Calculated properties

formula & case & method & remark & Ta 4f XPS binding energy difference (solid vs. Fermi level minus gas-phase TaF5 vs. vacuum level) [eV] & Ta 4f BE shift vs. the mean BE inside the defect-free electrode [eV] \\
\hline
TaN(001)/a-Al2O3/TaN(001) stack with 4.8 extra O atoms per nm² & Ta atom (bonded to 1 O at 1.77 Å and 5 N at 2.12 to 2.38 Å; bonded to the added O; in the electrode's outer plane) at interstitial O (2.0 Å into the amorphous Al2O3 from the electrode's outer plane) in a stack & r²SCAN ΔSCF & atoms' shifts narrowly missed their lab check; one small model of the interface; the stack has a lower, rebuilt form; includes a wider rearrangement of the stack; atoms move off their sites & -10.93 & 0.81 \\